| compound | space group | case | theory | remark | result |
|---|---|---|---|---|---|
| amorphous Ga-Zn-O with Ga:Zn = 1:2 | - | Ga atom (bonded to 4 O at 1.84 to 1.87 Å), melt-quench model no. 4, without defects | LAK on r2SCAN geometries | such values missed their lab check; a learned potential made the glass | ⁷¹Ga quadrupolar coupling constant C_Q 9.9 MHz |
| COOH adsorbed on the Mo(110) surface precovered with 10.7 × 10^14 CO/cm² | - | cell cross-section 1.12 nm^2 | optB88-vdW//rev-vdW-DF2 | the same calculation in rev-vdW-DF2 missed its lab check on clean surfaces | formation energy E_f with respect to gaseous H2O, CH4 and H2 1.54 eV; ΔΔE_ads vs. clean surface (positive = weaker binding) 1.03 eV |
| cubic PtAl2 | Fm-3m, cubic | iodine hopping between interstitial positions, I replacing Pt at rest, the Pt atom kicked out, gas reference I2 at 1 bar, dilute, no compounds formed | r2SCAN + harmonic transition-state theory | not checked against measurements; the lowest interstitial has a host atom off its site, which may take a high barrier to reach; in the undisturbed crystal it would dissolve less, bind to vacancies much more strongly and perhaps move faster | log10 P (permeability in atoms/m/s, T = 100 °C) -48.2; log10 P (permeability in atoms/m/s, T = 400 °C) -18.5; log10 P (permeability in atoms/m/s, T = 800 °C) -4.7 |
| C diffusion along the Σ13 (31-40)[0001] symmetric tilt grain boundary in hcp Ru | - | - | RPBE | the same calculation in r2SCAN missed its lab check | total activation energy for diffusion along [0001] 0.68 eV; total activation energy for diffusion along [5-720] 1.67 eV; activation energy difference relative to bulk diffusion, along the easiest direction -0.72 eV; minimum Q_gb plus segregation energy, relative to lattice diffusion -1.78 eV |
| aq. H2O2 oxidation of Ge(SiH3)2(OH)-SiH3 (Ge-Si bond, SiGe cluster model) | - | 3 extra explicit H2O, [etchant] = 1 M, multistep oxidation, not the lowest path found | PBE0-D3(BJ)/SMD//B3LYP-D4 | this method missed its lab check; rough, as a constrained structure stands in for a saddle; ωB97M-V's barriers for Ge and SiGe are far above those from measured etch rates | free energy of activation ΔG_act (25 °C, max. rise from reactants or any prior minimum) 81.5 kJ/mol |
| the reaction SiF3* → SiF2* + F* on Si/Ti-terminated Ti5Si3(0001) | - | - | RPBE//rev-vdW-DF2 | the program warned about an electronic state | activation energy (E_a) relative to the adsorbed reactant state 1.00 eV |
| gas-phase abstraction NbH3Cp2 + NH2 → NbH2Cp2 + NH3 | - | - | ωB97X-D3(BJ) | - | 298 K reaction entropy at 1 bar 6.9 J/(mol K); ΔZPE_rxn 14.0 kJ/mol |
| 4H-SiC | - | nitrogen–nitrogen defect pair (N_{i}–N_{i}), polytype 4H, defect charge -2, C position with 4-fold Si coordination at 1.88-1.90 Å | r2SCAN meta-GGA | such values missed their lab check | mean initial-state Si 2p binding energy shift of 2 atoms at 2.7 Å from the defect centre, relative to the pristine crystal -0.98 eV; ΔE_B(Si 2p) w.r.t. perfect bulk (initial-state approx., 1 atom, 2.8 Å from defect center) -0.85 eV; carbon 1s initial-state chemical shift in binding energy, referenced to the perfect lattice and averaged over the 2 atoms in the lower-valued of 2 distinct sets lying 3.0 Å from the centre of the defect -1.27 eV; initial-state chemical shift of the carbon 1s binding energy, referenced to the perfect lattice, for the atom with the higher value of 2 distinct kinds lying 3.0 Å from the centre of the defect -1.23 eV; initial-state ΔE_B(C 1s), defective minus perfect crystal, for a single atom 3.6 Å from the defect centre (lower signed value of 2 site types there) -1.24 eV; initial-state chemical shift of the carbon 1s binding energy, referenced to the perfect lattice, for the atom with the higher value of 2 distinct kinds lying 3.6 Å from the centre of the defect -0.83 eV |
| theta-Al2O3 | C2/m | Mg on Al's site next to N on O's site, charge +1, spin 1/2, on the O site with 3 Al at a mean 1.83 Å and the Al site with 6 O at a mean 1.93 Å, about C1 symmetry, nucleus: Al with 3 O at 1.72 to 1.76 Å and 1 N at 1.91 Å, 1.91 Å from the atom with the most spin | HSE06 hybrid DFT | - | ²⁷Al C_Q 9.08 MHz; EFG asymmetry (V_xx − V_yy)/V_zz 0.64; net unpaired spin inside the atomic Voronoi polyhedron 0.003 electrons; atomic s spin population ρ_s (PAW sphere) -0.003 electrons; p-projected spin magnetization within the atom's PAW sphere -0.003 electrons; d contribution to the site's PAW-sphere spin magnetisation 0.003 electrons |
| bare RuAl(110) surface | - | ordered monolayer of the carboxylic acid C13H26O2 (R-COOH → RCOO* + ½ H2, R = dodecyl), 2-molecule cell, 5.32 molecules/nm² | optB88-vdW on rev-vdW-DF2 geometries | not checked against measurements; r2SCAN+rVV10's magnetism here may be an artefact; noisy by about 0.05 eV | substrate workfunction (WF) before SAM deposition 4.91 eV |
| amorphous SnO2 | - | one Kr atom | rev-vdW-DF2 on r2SCAN+rVV10 geometries | not checked against measurements; a learned potential made the glass; in some cells a lower path may be missing, or what the saddle joins is unconfirmed, or one of the path's saddles is unconfirmed, so the barrier may be too low, or the top is approximate, as no saddle converged | median percolation barrier for permeation through 5 glass cells, each measured from the free gas 6.03 eV; overall diffusion barrier along the optimal minimum-energy path (MEP) through the glass, referenced to the lowest-energy site (5-cell median) 3.40 eV |
| bare Co(0001) | - | ordered monolayer of the carboxylic acid C12H24O3 (R-COOH → RCOO* + ½ H2, R = 11-hydroxyundecyl), 3.81 molecules per nm², 1 per cell | rev-vdW-DF2 | not checked against measurements; uncertain by about 0.2 μB | adsorbate-induced shift in the spin moment of the FM slab -0.1 μB per molecule |
| polar o-HfO2 with 12.5% of the cations replaced by Tb and 3.12% of the O sites left vacant as compensation | - | zero stress, one Hf28Tb4O62 SQS supercell, coherent switching path through the t-phase | HSE06 on r2SCAN+rVV10 geometries | 4f levels left out | theoretical band-gap energy (at the transition state) 5.59 eV |
| surface formed by adsorbing HCl on bare GaAs(110) at an areal density of 4.4 nm⁻² | - | 1.35 nm^2 surface supercell | r2SCAN+rVV10 | this method missed its lab check on level shifts | modification-induced vacuum level shift, measured against the potential deep inside the slab 1.03 eV |
| α-cristobalite SiO2(101) with 4.9 single silanols per nm² | - | band of the antisymmetric Si-O stretch of O bonded to Mg and two Si (one mode per cell) at the reacting site after the step Mg-O-H* + HfCl4 → Mg-O-HfCl3* + HCl (earlier: MgCp2 binds at O-H and loses Cp as CpH, then H2O replaces the grafted group's Cp with OH, releasing CpH), 1.6 nm² cell | DFT (PBEsol) | such values missed their lab check in r2SCAN+rVV10; the product may have lower forms | vibrational frequency in the harmonic approximation 988 1/cm |
| non-crystalline In–Ga–Zn oxide with [In]:[Ga]:[Zn] = 5:1:3 | - | Zn atom (neighbours O at 1.96, 1.97 and 2.01 Å; H at 1.66 Å; nearest metal Zn at 2.75 Å; 1.66 Å from the defect) at an O vacancy holding one H (charge -1; as H on metal; the missing O was bonded to 2 In and 2 Zn; nearest metals Zn at 1.7 Å, Zn at 2.0 Å, In at 2.3 Å, In at 2.4 Å and Ga at 3.5 Å) | r2SCAN ΔSCF | not checked against measurements; a learned potential made the glass; it may ionize in a larger cell; metals trap two of the electrons, and in HSE06 such forms are almost never as stable as charge +1; without the cell's charged background, about 0.2 eV higher per unit of positive charge | Zn 2p core-level shift (CLS) from the mean Zn binding energy in the pristine film 0.69 eV |
| monatomic hydrogen adsorbed on the (110) facet of CoAl terminated by both Al and Co after uptake of 4.4 oxygen adatoms per square nanometer | - | cell cross-section 0.91 nm^2 | rev-vdW-DF2 | the layer rearranges into a lower form than its reference | q_Bader(ads) -0.46 e; Δφ on adsorption -0.01 eV; wavenumber of the stiffest harmonic adsorbate mode 1144 1/cm |
| near-interface V_O, amorphous SiO2 on 1L MoS2 | - | at a depth of 7.5 Å in amorphous SiO2 from interface 1, 2-fold coordinated by Si | TASK | one site in one model; a metastable level in HSE06; includes a wider rearrangement of the stack; not converged with the cell's size; the same calculation in HSE06 missed its lab check | E(+2/+1) − E_v, 1L-MoS2 1.26 eV |
| transition structure of aqueous-phase Zr-O bond cleavage in Zr(OH)3-OZr(OH)3, a cluster representing ZrO2, by OH⁻ | - | 6 further explicit waters, etchant at 1 mol/L, hydrolysis; at this point: Zr-O breaks | ωB97M-V/SMD//B3LYP-D4 | - | WBI(Zr–O_leaving) 0.06; IAO atomic charge at the Zr centre 1.75 e; net atomic charge of the leaving O from IAO population analysis -0.86 e |
| H_i near the o-Hf0.5Zr0.5O2(100)/a-Al2O3 interface | - | o-Hf0.5Zr0.5O2, d = 6.5 Å from interface 1, coordinated by 1 O for q = +1 and by 1 Hf + 1 Zr for q = -1 | TASK | one site in one model; a metastable level in HSE06; the H stays a proton, with its electrons on the stack's own atoms; its depth differs with its charge; the same calculation in HSE06 missed its lab check | (+1/0) charge transition level above the VBM of orthorhombic Hf0.5Zr0.5O2 5.03 eV; (0/-1) charge transition level above the VBM of orthorhombic Hf0.5Zr0.5O2 2.03 eV |
| unsupported monolayer h-BN | - | one impact of a neutral 25 eV F atom, incident along the normal, on a line that passes 0.71 Å from B at the top and 0.73 Å from N at the top, slab at 0 K, at the moment of the greatest force on the projectile | r2SCAN molecular dynamics | one trajectory, not a mean | force acting on the projectile 39.1 eV/Å; projectile–B nearest-neighbor distance 1.07 Å; projectile depth d below the host's uppermost atom (d < 0 above it) -0.75 Å; projectile kinetic energy 9.06 eV |
| tetragonal P42/nmc ZrO2 with Al substituting 12.5% of the cation sites and charge-compensating vacancies on 3.12% of the O sites | - | coherent with the (001) plane of the polar phase at +2% biaxial strain, in its own most stable orientation, one SQS supercell (Zr28Al4O62) | HSE06 on r2SCAN+rVV10 geometries | not checked against measurements; the tetragonal cell is distorted, and is tetragonal only on average | theoretical band-gap energy (counting any defect levels) 5.33 eV |
| HfZrO4 | Pc | C on O's site next to Sc on Hf's site, an ordered alloy, in its lowest form at each charge | r2SCAN meta-GGA | the pair may not be bound; not checked against measurements | relaxation volume (charge state -3, electron reservoir at the VBM) 11.1 Å^3; relaxation volume for q = -3, E_F at the CBM 4.8 Å^3; dE_f/dε_∥ ((001) biaxial strain, tension positive, charge state -3, E_F = E_VBM) -144 meV/%; formation energy change per unit tensile strain under [100] uniaxial stress, q = -3, E_F at the valence band maximum 29 meV/% |
| elementary step Mo(C6H6)2* → Mo(C6H6)* + C6H6* over the Si termination of hexagonal MoSi2(10-11) | - | - | harmonic transition-state theory on r2SCAN+rVV10//rev-vdW-DF2 | the same calculation in rev-vdW-DF2 missed its lab check on barriers; DFT didn't follow the whole path | decadic logarithm of the forward rate coefficient in s⁻¹ at 200 °C 1.4; decadic logarithm of the forward rate coefficient in s⁻¹ at 300 °C 3.3; decadic logarithm of the forward rate coefficient in s⁻¹ at 400 °C 4.7; 300 °C reverse rate constant per site at unit coverages, log10(k/s⁻¹) -17.2; log10 of the reactive sticking probability at 300 °C -1.8 |
| amorphous In-Ga-Zn oxide (In:Ga:Zn = 2:3:1) | - | Zn atom (bonded to 4 O at 1.90 to 2.19 Å), defect-free, quenched sample 6 | r2SCAN with semicore states | such values missed their lab check; a learned potential made the glass | ⁶⁷Zn quadrupolar coupling constant C_Q 30.6 MHz |
| a single Ru adatom on monolayer WSe2 under 1.5% of biaxial tension | - | - | transition-state theory on r2SCAN+rVV10 | this method missed its lab check on barriers | jump rate per path along the easiest diffusion direction at 25 °C 0.00011 s⁻¹; jump rate per path along the easiest diffusion direction at 100 °C 0.31 s⁻¹; jump rate per path along the easiest diffusion direction at 250 °C 2700 s⁻¹; jump rate per path along the easiest diffusion direction at 400 °C 410000 s⁻¹ |
| nitrogen at the symmetric [001] tilt boundary Σ13 (510) of bcc tungsten | - | interstitial impurity, 1.3 impurity atoms per nm² | r2SCAN meta-GGA | - | shortest N–W interatomic distance 1.93 Å; Bader-analysis charge state of the nitrogen solute (negative = electrons gained) -1.53 e; expansion normal to the boundary relative to the clean boundary 0.04 Å |
| β-Si3N4(0001) with 6.0 NH2 and 6.0 NH per nm² | - | band of the wag of NH2 bonded to Ru and Si (mixed with the twist of NH2 bonded to Ru and Si; one mode per cell) at the reacting site after the step Ru(chd)(CO)3 → Ru(chd)(CO)2* + CO (chd = 1,3-cyclohexadiene), 1.5 nm² cell | DFT (PBEsol) | not checked against measurements; the product may have lower forms | infrared band strength per cell for out-of-plane polarisation 48 km/mol |
| thermal ALD of NiSi on Ni/Si-terminated NiSi(111) from Ni(iPr-dad)2, then Si2Cl6, then H2 | - | doses: 10 Pa for 2 s then 100 Pa for 10 s then 100 Pa for 10 s, with 5 s purges, iPr-dad: 1,4-diisopropyl-1,4-diazabutadiene | a mean-field microkinetic model on rev-vdW-DF2 (worse than guessing on published processes) | this model missed its lab check; growth from the precursor alone may be false; the model has no sink for the precursor's carbon, so any that stays limits growth; no growth of NiSi, with solid C favoured; that may be false, as this functional puts deposition too far uphill | net Si GPC at 200 °C 0.0090 atoms/nm²; net Si GPC at 300 °C 0.012 atoms/nm² |
| an N dangling bond (backed by two Si) with added H near the interface of SiO2 on Si3N4 (model 2) | - | 5.1 Å into the amorphous Si3N4 from interface 1 | r2SCAN meta-GGA | one site in one model; this method missed its lab check | N–H bond length in charge state 0 1.012 Å; harmonic wavenumber of the N-H stretching vibration for charge state 0 3543 1/cm; N-H stretching-mode wavenumber including anharmonicity, charge state 0 3392 1/cm; harmonic vibrational frequency of the N-D stretch, charge 0 2589 1/cm; N-D stretch frequency including anharmonicity, defect charge 0 2508 1/cm |
| Si(100)-(2×1), with one H on each dimer atom | - | band of the bend of SiH bonded to three Si (mixed with the symmetric Si-C stretch of CH3 bonded to Si; 2 modes per cell) at the reacting site after the step Si-H* + SiMe3Cl → Si-SiMe3* + HCl, 1.2 nm² cell | r2SCAN+rVV10 | not checked against measurements; the product may have lower forms | infrared band strength per cell for out-of-plane polarisation 1.3 km/mol |
| tetragonal P42/nmc ZrO2 with In substituting 6.25% of the cation sites and charge-compensating vacancies on 1.56% of the O sites | - | coherent with the (111) plane of the polar phase at -2% biaxial strain, in its own most stable orientation, one SQS supercell (Zr30In2O63) | DFT-LDA | the same calculation in r2SCAN+rVV10 missed its lab check | energy relative to the polar o-phase (Pca2_1) film -24.0 meV per formula unit |